DFT results

LaPtAu₂ in #15, uniaxial strain ∥ [100]: +0.8% by r²SCAN => atomic volume 22 Å3/atom
Fe₃Pd₅ in #65, NM calculation by r²SCAN => atomic volume 13 Å3/atom